{"compound": "rhombohedral AgBS2", "space_group": "R3c", "system": "excess electron self-trapped as a small polaron", "method": "r2SCAN", "remark": "no self-trapped carrier was found", "E_trap [eV]": 0.00}
{"compound": "monoclinic Mg3Se2Te", "space_group": "Cc", "system": "excess electron self-trapped as a small polaron", "method": "r2SCAN+rVV10", "remark": "no self-trapped carrier was found", "E_trap [eV]": 0.00}
{"compound": "α-zinc pyrovanadate", "space_group": "C2/c", "system": "excess electron self-trapped as a small polaron", "method": "r2SCAN", "E_trap [eV]": 0.33, "level position below the CBM [eV]": 0.88, "structural distortion energy ΔE_dist [eV]": 0.55}
{"compound": "monoclinic Ca2O8Ti3", "space_group": "C2/m", "system": "self-localized hole", "method": "r2SCAN", "E_trap [eV]": 0.71, "level position above the VBM [eV]": 2.05, "structural distortion energy ΔE_dist [eV]": 1.34}
{"compound": "orthorhombic CdCu2GeS2Se2", "space_group": "Fmm2", "system": "excess electron self-trapped as a small polaron", "method": "r2SCAN", "remark": "no self-trapped carrier was found", "E_trap [eV]": 0.00}
{"compound": "rhombohedral O2RbTm", "space_group": "R-3m", "system": "excess electron self-trapped as a small polaron", "method": "r2SCAN", "remark": "no self-trapped carrier was found", "E_trap [eV]": 0.00}
{"compound": "rhodium(III) oxide(II)", "system": "self-localized hole", "method": "r2SCAN", "remark": "no self-trapped carrier was found", "E_trap [eV]": 0.00}
{"compound": "monoclinic ordered Ge0.4375Si0.5625", "space_group": "Pm", "system": "excess electron self-trapped as a small polaron", "method": "r2SCAN", "remark": "no self-trapped carrier was found", "E_trap [eV]": 0.00}
{"compound": "monoclinic Cd2HgSe3", "space_group": "Cc", "system": "excess electron self-trapped as a small polaron", "method": "r2SCAN+rVV10", "remark": "no self-trapped carrier was found", "E_trap [eV]": 0.00}
{"compound": "monoclinic AgCuGa2Se2Te2", "space_group": "C2", "system": "self-localized hole", "method": "r2SCAN+rVV10", "remark": "no self-trapped carrier was found", "E_trap [eV]": 0.00}
{"compound": "wolframite InTaO4", "space_group": "P2/c", "system": "self-trapped hole", "method": "r2SCAN", "E_trap [eV]": 0.60, "level position above the VBM [eV]": 1.86, "structural distortion energy ΔE_dist [eV]": 1.26, "hopping barrier [eV]": 0.21}
{"compound": "monoclinic silver zinc phosphate", "space_group": "P21", "system": "self-localized hole", "method": "r2SCAN", "E_trap [eV]": 1.08, "level position above the VBM [eV]": 2.29, "structural distortion energy ΔE_dist [eV]": 1.21, "hopping barrier [eV]": 0.40}
{"compound": "ScGeSbO6", "space_group": "P42nm", "system": "self-trapped electron", "method": "r2SCAN", "remark": "no self-trapped carrier was found", "E_trap [eV]": 0.00}
{"compound": "tetragonal F6HoNaRb2", "space_group": "I4/m", "system": "self-localized hole", "method": "r2SCAN", "E_trap [eV]": 1.89, "level position above the VBM [eV]": 4.95, "structural distortion energy ΔE_dist [eV]": 3.06}
{"compound": "tetragonal ordered Hf0.5Ti0.5O2", "space_group": "I41/a", "system": "excess electron self-trapped as a small polaron", "method": "r2SCAN", "E_trap [eV]": 0.65, "level position below the CBM [eV]": 1.49, "structural distortion energy ΔE_dist [eV]": 0.84, "hopping barrier [eV]": 0.25}
{"compound": "tetragonal AgGaSe4Zn2", "space_group": "I-42m", "system": "excess electron self-trapped as a small polaron", "method": "r2SCAN", "remark": "no self-trapped carrier was found", "E_trap [eV]": 0.00}
{"compound": "monoclinic As3Mg2PSi2", "space_group": "C2", "system": "self-localized hole", "method": "r2SCAN", "remark": "no self-trapped carrier was found", "E_trap [eV]": 0.00}
{"compound": "orthorhombic ordered MgSe0.75S0.25", "space_group": "Pmn21", "system": "excess electron self-trapped as a small polaron", "method": "r2SCAN+rVV10", "remark": "no self-trapped carrier was found", "E_trap [eV]": 0.00}
{"compound": "monoclinic O6PbTi2", "space_group": "C2/m", "system": "self-localized hole", "method": "r2SCAN", "E_trap [eV]": 0.36, "level position above the VBM [eV]": 1.59, "structural distortion energy ΔE_dist [eV]": 1.23, "hopping barrier [eV]": 0.23}
{"compound": "Ba(AsF6)2", "space_group": "P1", "system": "self-trapped hole", "method": "r2SCAN+rVV10", "E_trap [eV]": 1.71, "level position above the VBM [eV]": 4.03, "structural distortion energy ΔE_dist [eV]": 2.32, "hopping barrier [eV]": 0.75}
{"compound": "orthorhombic Cd2O3Zn", "space_group": "Imm2", "system": "excess electron self-trapped as a small polaron", "method": "r2SCAN", "remark": "no self-trapped carrier was found", "E_trap [eV]": 0.00}
{"compound": "monoclinic In2SSe2", "space_group": "C2/m", "system": "excess electron self-trapped as a small polaron", "method": "r2SCAN+rVV10", "remark": "The perfect crystal gains by a distortion that a defect or a carrier set off in another calculation, so it is probably unstable at 0 K, and these numbers are for the undistorted form; no self-trapped carrier was found", "E_trap [eV]": 0.00}
{"compound": "takedaite (calcium orthoborate)", "system": "excess electron self-trapped as a small polaron", "method": "r2SCAN", "remark": "the carrier may be free", "E_trap [eV]": 0.93, "level position below the CBM [eV]": 3.57, "structural distortion energy ΔE_dist [eV]": 2.64}
{"compound": "Y2Mo4O15", "space_group": "P21/c", "system": "self-trapped electron", "method": "r2SCAN", "E_trap [eV]": 0.68, "level position below the CBM [eV]": 1.60, "structural distortion energy ΔE_dist [eV]": 0.92, "hopping barrier [eV]": 0.30}